Calculated properties

formula, system, method, remark, charge-state transition level (−1/+1) under the CBM [eV], "position of the +1/-1 charge-state transition below the conduction band bottom, once each charge state has taken any downhill hop [eV]"
"substitutional hydrogen on an oxygen site, H_O, in amorphous indium gallium zinc oxide (In:Ga:Zn = 2:1:1)", mean over 5 sites with 3 In + 1 Zn around the site, hybrid DFT (HSE06), "a learned potential made the glass; not checked against measurements; the RPA puts such levels lower in energy; some of its traps are shallow in r2SCAN, and may ionise in a larger cell", -0.86, -1.04